Crystal  Space group  Theory  ΔEf [eV atom⁻¹]  measured
MnS2  #164  r²SCAN+rVV10  -0.80  MnS2 (Pa-3): formation enthalpy = -53.5 kcal/mol (298 K)
Sr2In2Bi2As  C2/m  r²SCAN+rVV10  -0.68  -
La5GaTe4  #87  r²SCAN+rVV10  -1.64  -
Pu2MnSi2  #12  r2SCAN  -0.59  -